Relaxed structures from a DFT study of the reaction O-SiCl3* + H2O → O-SiCl2(OH)* + HCl (co-reactant's ligand exchange; following O-H* + SiCl4 → O-SiCl3* + HCl; the grafted Si is bonded to one O of the surface) on amorphous InGaZnO4 with 6.9 OH per nm²

They can include metastable forms and reference structures, such as a clean host or a free molecule. Learned potentials proposed many of the starting structures, and made any amorphous part.

A slab (Cl2Ga12H14In12O56SiZn12), relaxed in r2SCAN+rVV10 with the first 49 atoms held:
109
Lattice="10.829 0 0 0.3179 10.7511 0 0 0 30" pbc="T T F"
H 6.159 1.301 6.038
H 9.985 6.903 6
O 6.706 1.677 6.732
H 1.832 8.44 6.737
O 10.09 6.826 6.95
O 8.868 9.608 7.05
H 6.772 5.285 7.134
O 2.513 8.651 7.381
H 3.297 10.146 7.561
Zn 3.717 7.121 7.902
Zn 6.086 3.032 8.03
O 6.423 4.947 7.963
O 2.601 5.678 8.016
In 7.698 0.346 8.124
Zn 0.766 6.134 8.088
Ga 9.493 8.29 8.071
O 3.888 10.652 8.162
O 5.386 7.717 8.442
O 4.489 2.702 9.114
O 0.259 7.92 9.051
O 1.716 3.176 9.243
Zn 1.709 9.127 9.236
Ga 4.83 9.322 9.173
O 7.258 2.042 9.269
In 2.622 1.39 9.402
H 9.552 5.044 9.396
O 10.501 5.272 9.447
O 8.415 7.617 9.45
O 6.345 10.305 9.376
In 3.377 4.463 9.578
In 6.727 6.307 9.645
O 9.246 10.39 9.787
O 0.994 0.127 9.881
O 3.435 8.628 10.243
In 5.629 1.426 10.6
O 8.09 4.944 10.619
O 4.987 5.459 10.582
Ga 10.218 0.599 10.681
O 9.913 2.411 10.734
Zn 8.079 2.971 10.749
In 10.23 7.105 10.838
In 7.68 9.351 10.783
In 0.573 3.853 10.89
O 3.678 0.929 11.12
O 2.184 5.177 11.183
Zn 4.381 7.154 11.381
O 6.286 7.765 11.385
O 6.467 2.804 11.964
Zn 2.419 8.978 11.968
O 0.558 8.509 11.886
O 6.597 0.082 11.967
O 1.541 2.358 12.116
O 10.395 5.54 12.209
Zn 5.664 4.564 12.285
Ga 8.674 4.983 12.436
O 9.968 0.345 12.526
O 8.755 8.317 12.481
Ga 2.901 1.189 12.871
O 3.318 7.314 12.913
Ga 7.089 7.541 13.066
Ga 10.276 9.342 13.095
O 8.909 3.312 13.206
O 7.175 5.718 13.214
In 2.308 5.422 13.275
O 3.055 10.101 13.325
In 10.758 2.187 13.45
In 6.552 1.269 13.595
O 4.227 4.535 13.606
O 4.463 1.635 13.886
O 6.027 8.501 14.192
Zn 4.102 8.609 14.173
O 1.628 1.329 14.451
O 0.973 4.056 14.529
Ga 4.733 3.234 14.776
O 1.311 6.596 14.794
O 10.772 9.601 14.852
O 7.458 0.031 15.042
O 6.61 2.944 15.018
Ga 8.408 3.381 15.013
H 1.844 7.286 15.249
Zn 1.875 10.292 15.189
O 9.739 2.13 15.446
O 9.123 4.975 15.551
Ga 6.969 9.236 15.599
Zn 9.238 0.327 15.745
Ga 0.237 5.358 15.743
O 2.867 8.675 15.717
O 8.264 7.976 15.882
In 1.52 2.551 16.1
Cl 5.033 6.039 16.166
O 3.64 3.075 16.287
Zn 10.26 8.459 16.338
H 3.317 8.728 16.567
Ga 8.565 6.344 16.668
O 1.423 0.664 17.007
H 3.798 3.751 16.961
O 10.378 6.682 16.979
O 5.761 9.483 16.96
O 0.979 4.276 17.169
H 5.636 10.408 17.192
O 10.02 10.12 17.395
H 0.649 0.417 17.534
O 7.407 5.806 17.939
H 0.598 4.375 18.046
Si 5.856 6.145 18.084
H 5.574 8.354 18.139
H 9.386 10.075 18.115
O 5.456 7.554 18.722
Cl 4.938 4.669 19.162

A slab (Cl2Ga12H14In12O56SiZn12), relaxed in r2SCAN+rVV10 with the first 49 atoms held:
109
Lattice="10.829 0 0 0.3179 10.7511 0 0 0 30" pbc="T T F"
H 6.159 1.301 6.038
H 9.985 6.903 6
O 6.706 1.677 6.732
H 1.832 8.44 6.737
O 10.09 6.826 6.95
O 8.868 9.608 7.05
H 6.772 5.285 7.134
O 2.513 8.651 7.381
H 3.297 10.146 7.561
Zn 3.717 7.121 7.902
Zn 6.086 3.032 8.03
O 6.423 4.947 7.963
O 2.601 5.678 8.016
In 7.698 0.346 8.124
Zn 0.766 6.134 8.088
Ga 9.493 8.29 8.071
O 3.888 10.652 8.162
O 5.386 7.717 8.442
O 4.489 2.702 9.114
O 0.259 7.92 9.051
O 1.716 3.176 9.243
Zn 1.709 9.127 9.236
Ga 4.83 9.322 9.173
O 7.258 2.042 9.269
In 2.622 1.39 9.402
H 9.552 5.044 9.396
O 10.501 5.272 9.447
O 8.415 7.617 9.45
O 6.345 10.305 9.376
In 3.377 4.463 9.578
In 6.727 6.307 9.645
O 9.246 10.39 9.787
O 0.994 0.127 9.881
O 3.435 8.628 10.243
In 5.629 1.426 10.6
O 8.09 4.944 10.619
O 4.987 5.459 10.582
Ga 10.218 0.599 10.681
O 9.913 2.411 10.734
Zn 8.079 2.971 10.749
In 10.23 7.105 10.838
In 7.68 9.351 10.783
In 0.573 3.853 10.89
O 3.678 0.929 11.12
O 2.184 5.177 11.183
Zn 4.381 7.154 11.381
O 6.286 7.765 11.385
O 6.467 2.804 11.964
Zn 2.419 8.978 11.968
O 0.556 8.505 11.892
O 6.592 0.078 11.969
O 1.538 2.348 12.107
O 10.401 5.54 12.209
Zn 5.677 4.577 12.273
Ga 8.68 4.987 12.435
O 9.968 0.339 12.525
O 8.753 8.316 12.486
Ga 2.892 1.183 12.862
O 3.305 7.326 12.902
Ga 7.087 7.541 13.069
Ga 10.279 9.337 13.107
O 8.899 3.297 13.176
O 7.178 5.715 13.21
In 2.299 5.448 13.277
O 3.048 10.108 13.321
In 10.765 2.173 13.445
In 6.556 1.258 13.6
O 4.256 4.611 13.623
O 4.473 1.654 13.842
O 6.007 8.439 14.216
Zn 4.09 8.621 14.174
O 1.642 1.34 14.46
O 0.983 4.075 14.512
Ga 4.698 3.248 14.721
O 1.325 6.61 14.824
O 10.766 9.605 14.866
Ga 8.433 3.388 14.98
O 7.427 0.026 15.056
O 6.603 2.958 15.081
Zn 1.879 10.302 15.218
H 1.856 7.291 15.294
O 9.734 2.121 15.413
O 9.117 5.011 15.458
Ga 6.889 9.242 15.638
Ga 0.226 5.37 15.738
O 2.89 8.693 15.739
Zn 9.211 0.326 15.751
O 8.223 8.012 15.926
In 1.518 2.579 16.104
O 3.612 3.192 16.227
Zn 10.225 8.475 16.364
H 3.447 8.839 16.517
Ga 8.52 6.348 16.614
H 6.298 3.039 16.788
O 5.546 9.504 16.825
O 1.428 0.693 17.013
O 10.328 6.682 16.964
H 4.097 3.292 17.061
O 0.883 4.259 17.18
H 5.572 10.364 17.254
O 10.02 10.146 17.403
H 0.656 0.45 17.546
O 5.99 3.307 17.69
O 7.299 5.68 17.757
H 0.298 4.231 17.945
H 9.399 10.129 18.135
Si 7.018 4.293 18.475
Cl 8.8 3.227 18.634
Cl 6.255 4.564 20.328

A slab (Cl3Ga12H15In12O56SiZn12), relaxed in r2SCAN+rVV10 with the first 49 atoms held:
111
Lattice="10.829 0 0 0.3179 10.7511 0 0 0 27.5" pbc="T T F"
H 6.159 1.301 6.038
H 9.985 6.903 6
O 6.706 1.677 6.732
H 1.832 8.44 6.737
O 10.09 6.826 6.95
O 8.868 9.608 7.05
H 6.772 5.285 7.134
O 2.513 8.651 7.381
H 3.297 10.146 7.561
Zn 3.717 7.121 7.902
Zn 6.086 3.032 8.03
O 6.423 4.947 7.963
O 2.601 5.678 8.016
In 7.698 0.346 8.124
Zn 0.766 6.134 8.088
Ga 9.493 8.29 8.071
O 3.888 10.652 8.162
O 5.386 7.717 8.442
O 4.489 2.702 9.114
O 0.259 7.92 9.051
O 1.716 3.176 9.243
Zn 1.709 9.127 9.236
Ga 4.83 9.322 9.173
O 7.258 2.042 9.269
In 2.622 1.39 9.402
H 9.552 5.044 9.396
O 10.501 5.272 9.447
O 8.415 7.617 9.45
O 6.345 10.305 9.376
In 3.377 4.463 9.578
In 6.727 6.307 9.645
O 9.246 10.39 9.787
O 0.994 0.127 9.881
O 3.435 8.628 10.243
In 5.629 1.426 10.6
O 8.09 4.944 10.619
O 4.987 5.459 10.582
Ga 10.218 0.599 10.681
O 9.913 2.411 10.734
Zn 8.079 2.971 10.749
In 10.23 7.105 10.838
In 7.68 9.351 10.783
In 0.573 3.853 10.89
O 3.678 0.929 11.12
O 2.184 5.177 11.183
Zn 4.381 7.154 11.381
O 6.286 7.765 11.385
O 6.467 2.804 11.964
Zn 2.419 8.978 11.968
O 0.554 8.524 11.859
O 6.57 0.072 11.956
O 1.533 2.366 12.133
O 10.401 5.537 12.211
Zn 5.674 4.575 12.283
Ga 8.684 4.979 12.431
O 9.963 0.343 12.519
O 8.758 8.309 12.475
Ga 2.907 1.192 12.868
O 3.325 7.315 12.915
Ga 7.1 7.534 13.062
Ga 10.282 9.343 13.112
O 8.906 3.305 13.216
O 7.187 5.709 13.222
In 2.331 5.41 13.278
O 3.08 10.107 13.307
In 10.749 2.135 13.474
In 6.6 1.275 13.571
O 4.275 4.571 13.651
O 4.499 1.636 13.864
Zn 4.119 8.637 14.148
O 6.035 8.45 14.235
O 1.653 1.328 14.453
O 0.967 4.054 14.546
Ga 4.737 3.214 14.769
O 10.914 9.49 14.801
O 1.456 6.541 14.873
O 7.907 10.71 14.858
Ga 8.442 3.422 15.016
O 6.632 2.924 15.109
Zn 1.867 10.284 15.181
H 1.924 7.297 15.286
O 9.736 2.155 15.493
O 9.156 5 15.578
Ga 7.039 9.252 15.555
O 2.955 8.719 15.739
Ga 0.294 5.369 15.776
O 8.303 7.971 15.87
In 1.494 2.535 16.108
Zn 8.872 0.602 16.187
O 3.628 3.088 16.269
Zn 10.29 8.514 16.282
Cl 5.004 6.117 16.434
H 3.387 8.839 16.591
Ga 8.643 6.382 16.681
H 6.835 1.963 16.813
H 3.745 3.801 16.908
O 1.419 0.66 17.026
O 10.443 6.727 16.979
O 6.106 9.874 17
O 1.01 4.271 17.208
H 6.649 0.556 17.424
O 7.274 1.329 17.413
O 10.024 10.12 17.424
H 0.605 0.4 17.484
H 5.927 9.222 17.685
O 7.537 5.843 18.018
H 0.569 4.334 18.059
Si 5.977 5.896 18.23
H 9.529 10.003 18.239
Cl 5.279 4.194 19.095
Cl 5.412 7.476 19.403

A slab (Cl3Ga12H15In12O56SiZn12), relaxed in r2SCAN+rVV10 with the first 49 atoms held:
111
Lattice="10.829 0 0 0.3179 10.7511 0 0 0 27.5" pbc="T T F"
H 6.159 1.301 6.038
H 9.985 6.903 6
O 6.706 1.677 6.732
H 1.832 8.44 6.737
O 10.09 6.826 6.95
O 8.868 9.608 7.05
H 6.772 5.285 7.134
O 2.513 8.651 7.381
H 3.297 10.146 7.561
Zn 3.717 7.121 7.902
Zn 6.086 3.032 8.03
O 6.423 4.947 7.963
O 2.601 5.678 8.016
In 7.698 0.346 8.124
Zn 0.766 6.134 8.088
Ga 9.493 8.29 8.071
O 3.888 10.652 8.162
O 5.386 7.717 8.442
O 4.489 2.702 9.114
O 0.259 7.92 9.051
O 1.716 3.176 9.243
Zn 1.709 9.127 9.236
Ga 4.83 9.322 9.173
O 7.258 2.042 9.269
In 2.622 1.39 9.402
H 9.552 5.044 9.396
O 10.501 5.272 9.447
O 8.415 7.617 9.45
O 6.345 10.305 9.376
In 3.377 4.463 9.578
In 6.727 6.307 9.645
O 9.246 10.39 9.787
O 0.994 0.127 9.881
O 3.435 8.628 10.243
In 5.629 1.426 10.6
O 8.09 4.944 10.619
O 4.987 5.459 10.582
Ga 10.218 0.599 10.681
O 9.913 2.411 10.734
Zn 8.079 2.971 10.749
In 10.23 7.105 10.838
In 7.68 9.351 10.783
In 0.573 3.853 10.89
O 3.678 0.929 11.12
O 2.184 5.177 11.183
Zn 4.381 7.154 11.381
O 6.286 7.765 11.385
O 6.467 2.804 11.964
Zn 2.419 8.978 11.968
O 0.563 8.496 11.893
O 6.604 0.084 11.973
O 1.539 2.354 12.098
O 10.38 5.52 12.206
Zn 5.676 4.575 12.292
O 9.968 0.335 12.523
Ga 8.669 4.938 12.471
O 8.764 8.314 12.484
Ga 2.903 1.187 12.864
O 3.329 7.326 12.915
Ga 7.099 7.534 13.054
Ga 10.285 9.335 13.101
O 7.176 5.716 13.218
O 8.878 3.282 13.293
In 2.324 5.438 13.269
O 3.072 10.1 13.312
In 10.752 2.188 13.421
In 6.597 1.305 13.584
O 4.255 4.591 13.639
O 4.475 1.629 13.857
O 6.058 8.461 14.216
Zn 4.135 8.634 14.159
O 1.642 1.328 14.424
O 1 4.089 14.504
Ga 4.71 3.22 14.743
O 1.348 6.633 14.796
O 10.791 9.599 14.857
O 6.586 2.964 15.003
O 7.491 0.068 15.052
Ga 8.448 3.353 15.175
Zn 1.912 10.295 15.177
H 1.882 7.313 15.262
O 9.874 2.124 15.439
O 9.158 5.04 15.484
Ga 6.93 9.299 15.619
Zn 9.283 0.34 15.737
Ga 0.268 5.391 15.713
O 2.918 8.696 15.725
O 8.241 8.073 16.03
In 1.455 2.545 16.07
O 3.603 3.113 16.254
Zn 10.294 8.51 16.388
H 3.461 8.848 16.511
Cl 4.88 6.219 16.576
Ga 8.61 6.398 16.611
H 3.667 3.888 16.826
O 5.588 9.594 16.809
O 1.459 0.669 17.002
O 10.409 6.715 16.974
H 5.462 10.528 16.999
H 7.064 2.7 17.107
O 0.985 4.299 17.15
O 7.961 3.027 17.271
O 10.074 10.177 17.419
H 0.681 0.412 17.519
H 7.829 3.902 17.693
O 7.509 5.668 17.897
H 0.565 4.392 18.009
H 9.413 10.142 18.116
Si 5.984 5.932 18.276
Cl 5.247 4.244 19.168
Cl 5.73 7.493 19.527

A slab (Cl3Ga12H15In12O56SiZn12), relaxed in r2SCAN+rVV10 with the first 49 atoms held:
111
Lattice="10.829 0 0 0.3179 10.7511 0 0 0 27.5" pbc="T T F"
H 6.159 1.301 6.038
H 9.985 6.903 6
O 6.706 1.677 6.732
H 1.832 8.44 6.737
O 10.09 6.826 6.95
O 8.868 9.608 7.05
H 6.772 5.285 7.134
O 2.513 8.651 7.381
H 3.297 10.146 7.561
Zn 3.717 7.121 7.902
Zn 6.086 3.032 8.03
O 6.423 4.947 7.963
O 2.601 5.678 8.016
In 7.698 0.346 8.124
Zn 0.766 6.134 8.088
Ga 9.493 8.29 8.071
O 3.888 10.652 8.162
O 5.386 7.717 8.442
O 4.489 2.702 9.114
O 0.259 7.92 9.051
O 1.716 3.176 9.243
Zn 1.709 9.127 9.236
Ga 4.83 9.322 9.173
O 7.258 2.042 9.269
In 2.622 1.39 9.402
H 9.552 5.044 9.396
O 10.501 5.272 9.447
O 8.415 7.617 9.45
O 6.345 10.305 9.376
In 3.377 4.463 9.578
In 6.727 6.307 9.645
O 9.246 10.39 9.787
O 0.994 0.127 9.881
O 3.435 8.628 10.243
In 5.629 1.426 10.6
O 8.09 4.944 10.619
O 4.987 5.459 10.582
Ga 10.218 0.599 10.681
O 9.913 2.411 10.734
Zn 8.079 2.971 10.749
In 10.23 7.105 10.838
In 7.68 9.351 10.783
In 0.573 3.853 10.89
O 3.678 0.929 11.12
O 2.184 5.177 11.183
Zn 4.381 7.154 11.381
O 6.286 7.765 11.385
O 6.467 2.804 11.964
Zn 2.419 8.978 11.968
O 0.56 8.51 11.88
O 6.594 0.082 11.963
O 1.542 2.365 12.118
O 10.395 5.537 12.21
Zn 5.665 4.568 12.294
Ga 8.673 4.979 12.436
O 9.963 0.346 12.521
O 8.761 8.315 12.467
Ga 2.901 1.189 12.868
O 3.316 7.312 12.912
Ga 7.102 7.542 13.07
Ga 10.277 9.342 13.093
O 8.909 3.314 13.224
O 7.18 5.718 13.221
In 2.313 5.416 13.277
O 3.058 10.102 13.322
In 10.755 2.177 13.447
In 6.572 1.273 13.588
O 4.246 4.557 13.643
O 4.475 1.627 13.866
O 6.027 8.493 14.195
Zn 4.112 8.618 14.154
O 1.634 1.329 14.446
O 0.956 4.056 14.537
Ga 4.727 3.211 14.774
O 1.355 6.576 14.822
O 10.808 9.602 14.831
O 7.493 0.027 15.003
O 6.608 2.943 15.033
Ga 8.413 3.367 15.032
Zn 1.884 10.287 15.183
H 1.88 7.279 15.265
O 9.754 2.12 15.455
O 9.113 4.943 15.634
Ga 7.008 9.232 15.579
O 8.313 7.953 15.727
O 2.91 8.685 15.724
Zn 9.244 0.319 15.789
Ga 0.253 5.353 15.765
In 1.47 2.533 16.105
O 3.605 3.036 16.258
Zn 10.314 8.479 16.333
Cl 4.998 6.075 16.378
Ga 8.594 6.4 16.64
H 3.366 8.738 16.572
O 1.397 0.644 17.005
H 3.823 3.609 17.003
O 10.405 6.699 16.969
O 5.916 9.452 17.03
H 5.602 10.36 17.102
O 0.987 4.266 17.196
O 10.021 10.094 17.398
H 0.624 0.378 17.527
H 0.552 4.336 18.05
O 7.489 6.075 18.046
H 9.308 9.906 18.044
Si 5.932 5.845 18.193
H 7.087 9.281 18.37
Cl 5.521 3.939 18.816
O 7.894 9.254 18.929
H 7.906 8.37 19.309
Cl 5.089 7.114 19.531

A slab (Cl3Ga12H15In12O56SiZn12), relaxed in r2SCAN+rVV10 with the first 49 atoms held:
111
Lattice="10.829 0 0 0.3179 10.7511 0 0 0 27.5" pbc="T T F"
H 6.159 1.301 6.038
H 9.985 6.903 6
O 6.706 1.677 6.732
H 1.832 8.44 6.737
O 10.09 6.826 6.95
O 8.868 9.608 7.05
H 6.772 5.285 7.134
O 2.513 8.651 7.381
H 3.297 10.146 7.561
Zn 3.717 7.121 7.902
Zn 6.086 3.032 8.03
O 6.423 4.947 7.963
O 2.601 5.678 8.016
In 7.698 0.346 8.124
Zn 0.766 6.134 8.088
Ga 9.493 8.29 8.071
O 3.888 10.652 8.162
O 5.386 7.717 8.442
O 4.489 2.702 9.114
O 0.259 7.92 9.051
O 1.716 3.176 9.243
Zn 1.709 9.127 9.236
Ga 4.83 9.322 9.173
O 7.258 2.042 9.269
In 2.622 1.39 9.402
H 9.552 5.044 9.396
O 10.501 5.272 9.447
O 8.415 7.617 9.45
O 6.345 10.305 9.376
In 3.377 4.463 9.578
In 6.727 6.307 9.645
O 9.246 10.39 9.787
O 0.994 0.127 9.881
O 3.435 8.628 10.243
In 5.629 1.426 10.6
O 8.09 4.944 10.619
O 4.987 5.459 10.582
Ga 10.218 0.599 10.681
O 9.913 2.411 10.734
Zn 8.079 2.971 10.749
In 10.23 7.105 10.838
In 7.68 9.351 10.783
In 0.573 3.853 10.89
O 3.678 0.929 11.12
O 2.184 5.177 11.183
Zn 4.381 7.154 11.381
O 6.286 7.765 11.385
O 6.467 2.804 11.964
Zn 2.419 8.978 11.968
O 0.558 8.506 11.89
O 6.595 0.077 11.969
O 1.536 2.358 12.115
O 10.399 5.543 12.211
Zn 5.666 4.565 12.288
Ga 8.677 4.988 12.434
O 9.968 0.343 12.527
O 8.752 8.314 12.489
Ga 2.897 1.188 12.865
O 3.316 7.319 12.909
Ga 7.084 7.536 13.062
Ga 10.277 9.341 13.099
O 8.907 3.315 13.194
O 7.175 5.715 13.215
In 2.314 5.428 13.273
O 3.063 10.103 13.318
In 10.761 2.186 13.464
In 6.554 1.258 13.599
O 4.252 4.588 13.649
O 4.473 1.655 13.845
O 6.027 8.455 14.221
Zn 4.103 8.619 14.167
O 1.63 1.324 14.447
O 0.995 4.043 14.522
Ga 4.719 3.241 14.769
O 1.353 6.566 14.828
O 10.763 9.591 14.86
Ga 8.413 3.389 15
O 7.425 0.006 15.06
O 6.611 2.93 15.055
Zn 1.87 10.295 15.199
H 1.863 7.275 15.279
O 9.705 2.113 15.418
O 9.127 5.001 15.503
Ga 6.934 9.211 15.644
Zn 9.214 0.317 15.746
Ga 0.242 5.331 15.74
O 2.879 8.686 15.722
O 8.241 7.99 16.027
In 1.626 2.561 16.099
O 3.694 3.093 16.315
Zn 10.262 8.471 16.372
H 3.377 8.821 16.537
Cl 4.926 6.166 16.56
Ga 8.607 6.324 16.69
H 6.159 1.768 16.794
H 4.22 2.443 16.874
O 5.657 9.613 16.889
O 1.477 0.669 17.003
O 10.415 6.681 16.971
O 0.762 4.146 17.174
H 5.355 0.524 17.251
O 5.451 1.496 17.398
O 10.042 10.144 17.402
H 0.7 0.457 17.539
H 5.705 9.063 17.68
H 1.082 4.531 17.994
O 7.513 5.654 17.966
H 9.411 10.117 18.126
Si 5.98 5.856 18.291
Cl 5.207 4.267 19.266
Cl 5.681 7.51 19.476

A slab (Cl3Ga12H13In12O55SiZn12), relaxed in r2SCAN+rVV10 with the first 49 atoms held:
108
Lattice="10.829 0 0 0.3179 10.7511 0 0 0 27.5" pbc="T T F"
H 6.159 1.301 6.038
H 9.985 6.903 6
O 6.706 1.677 6.732
H 1.832 8.44 6.737
O 10.09 6.826 6.95
O 8.868 9.608 7.05
H 6.772 5.285 7.134
O 2.513 8.651 7.381
H 3.297 10.146 7.561
Zn 3.717 7.121 7.902
Zn 6.086 3.032 8.03
O 6.423 4.947 7.963
O 2.601 5.678 8.016
In 7.698 0.346 8.124
Zn 0.766 6.134 8.088
Ga 9.493 8.29 8.071
O 3.888 10.652 8.162
O 5.386 7.717 8.442
O 4.489 2.702 9.114
O 0.259 7.92 9.051
O 1.716 3.176 9.243
Zn 1.709 9.127 9.236
Ga 4.83 9.322 9.173
O 7.258 2.042 9.269
In 2.622 1.39 9.402
H 9.552 5.044 9.396
O 10.501 5.272 9.447
O 8.415 7.617 9.45
O 6.345 10.305 9.376
In 3.377 4.463 9.578
In 6.727 6.307 9.645
O 9.246 10.39 9.787
O 0.994 0.127 9.881
O 3.435 8.628 10.243
In 5.629 1.426 10.6
O 8.09 4.944 10.619
O 4.987 5.459 10.582
Ga 10.218 0.599 10.681
O 9.913 2.411 10.734
Zn 8.079 2.971 10.749
In 10.23 7.105 10.838
In 7.68 9.351 10.783
In 0.573 3.853 10.89
O 3.678 0.929 11.12
O 2.184 5.177 11.183
Zn 4.381 7.154 11.381
O 6.286 7.765 11.385
O 6.467 2.804 11.964
Zn 2.419 8.978 11.968
O 0.558 8.508 11.888
O 6.593 0.08 11.966
O 1.54 2.364 12.118
O 10.398 5.542 12.211
Zn 5.668 4.564 12.292
Ga 8.676 4.986 12.433
O 9.965 0.343 12.526
O 8.758 8.313 12.482
Ga 2.895 1.188 12.865
O 3.313 7.316 12.908
Ga 7.089 7.543 13.064
Ga 10.276 9.34 13.099
O 8.913 3.317 13.207
O 7.183 5.72 13.221
In 2.32 5.422 13.277
O 3.058 10.105 13.316
In 10.753 2.183 13.446
In 6.546 1.251 13.605
O 4.256 4.577 13.649
O 4.46 1.647 13.86
O 6.025 8.467 14.207
Zn 4.104 8.618 14.161
O 1.618 1.32 14.447
O 0.969 4.06 14.527
Ga 4.73 3.223 14.773
O 1.365 6.586 14.832
O 10.778 9.595 14.855
O 6.609 2.943 15.023
Ga 8.408 3.381 15.01
O 7.772 10.731 15.014
Zn 1.891 10.286 15.202
H 1.892 7.272 15.296
O 9.731 2.122 15.444
O 9.125 4.973 15.566
Ga 6.914 9.225 15.646
Zn 9.213 0.316 15.726
Ga 0.256 5.358 15.75
O 2.924 8.705 15.741
O 8.249 8 15.972
In 1.495 2.537 16.098
O 3.607 3.074 16.257
Zn 10.265 8.475 16.354
Cl 4.949 6.071 16.47
H 3.495 8.881 16.504
Ga 8.59 6.352 16.672
O 5.591 9.511 16.85
O 1.389 0.663 17.015
H 3.793 3.692 16.974
O 10.4 6.69 16.976
O 0.973 4.265 17.183
O 10.017 10.142 17.399
H 0.592 0.415 17.508
H 5.812 9.288 17.757
H 0.533 4.336 18.034
O 7.507 5.769 18.007
H 9.374 10.1 18.111
Si 5.948 5.814 18.243
Cl 5.28 4.063 19.05
Cl 5.4 7.317 19.508

A slab (Cl2Ga12H14In12O56SiZn12), relaxed in r2SCAN+rVV10 with the first 49 atoms held:
109
Lattice="10.829 0 0 0.3179 10.7511 0 0 0 27.5" pbc="T T F"
H 6.159 1.301 6.038
H 9.985 6.903 6
O 6.706 1.677 6.732
H 1.832 8.44 6.737
O 10.09 6.826 6.95
O 8.868 9.608 7.05
H 6.772 5.285 7.134
O 2.513 8.651 7.381
H 3.297 10.146 7.561
Zn 3.717 7.121 7.902
Zn 6.086 3.032 8.03
O 6.423 4.947 7.963
O 2.601 5.678 8.016
In 7.698 0.346 8.124
Zn 0.766 6.134 8.088
Ga 9.493 8.29 8.071
O 3.888 10.652 8.162
O 5.386 7.717 8.442
O 4.489 2.702 9.114
O 0.259 7.92 9.051
O 1.716 3.176 9.243
Zn 1.709 9.127 9.236
Ga 4.83 9.322 9.173
O 7.258 2.042 9.269
In 2.622 1.39 9.402
H 9.552 5.044 9.396
O 10.501 5.272 9.447
O 8.415 7.617 9.45
O 6.345 10.305 9.376
In 3.377 4.463 9.578
In 6.727 6.307 9.645
O 9.246 10.39 9.787
O 0.994 0.127 9.881
O 3.435 8.628 10.243
In 5.629 1.426 10.6
O 8.09 4.944 10.619
O 4.987 5.459 10.582
Ga 10.218 0.599 10.681
O 9.913 2.411 10.734
Zn 8.079 2.971 10.749
In 10.23 7.105 10.838
In 7.68 9.351 10.783
In 0.573 3.853 10.89
O 3.678 0.929 11.12
O 2.184 5.177 11.183
Zn 4.381 7.154 11.381
O 6.286 7.765 11.385
O 6.467 2.804 11.964
Zn 2.419 8.978 11.968
O 0.556 8.505 11.891
O 6.592 0.078 11.968
O 1.538 2.349 12.108
O 10.401 5.54 12.209
Zn 5.677 4.577 12.273
Ga 8.68 4.987 12.435
O 9.968 0.339 12.526
O 8.754 8.316 12.485
Ga 2.892 1.183 12.863
O 3.305 7.326 12.902
Ga 7.087 7.541 13.068
Ga 10.28 9.337 13.107
O 8.899 3.297 13.176
O 7.178 5.715 13.21
In 2.298 5.448 13.277
O 3.047 10.108 13.321
In 10.766 2.174 13.446
In 6.557 1.258 13.599
O 4.256 4.611 13.623
O 4.474 1.654 13.842
O 6.008 8.44 14.216
Zn 4.09 8.621 14.174
O 1.642 1.341 14.46
O 0.984 4.074 14.512
Ga 4.699 3.248 14.721
O 1.322 6.61 14.822
O 10.766 9.604 14.866
Ga 8.434 3.388 14.98
O 7.427 0.026 15.056
O 6.604 2.958 15.081
Zn 1.878 10.301 15.217
H 1.853 7.29 15.292
O 9.733 2.121 15.412
O 9.118 5.012 15.457
Ga 6.889 9.242 15.638
Ga 0.225 5.369 15.737
O 2.891 8.694 15.739
Zn 9.211 0.326 15.751
O 8.223 8.012 15.926
In 1.52 2.579 16.105
O 3.614 3.189 16.228
Zn 10.225 8.474 16.365
H 3.449 8.841 16.517
Ga 8.52 6.348 16.614
H 6.298 3.036 16.788
O 5.548 9.505 16.826
O 1.428 0.693 17.014
O 10.328 6.682 16.964
H 4.098 3.292 17.061
O 0.885 4.26 17.179
H 5.569 10.369 17.247
O 10.02 10.146 17.403
H 0.657 0.451 17.548
O 5.991 3.303 17.69
O 7.297 5.677 17.752
H 0.304 4.234 17.947
H 9.398 10.128 18.135
Si 7.017 4.291 18.474
Cl 8.801 3.229 18.635
Cl 6.253 4.565 20.326
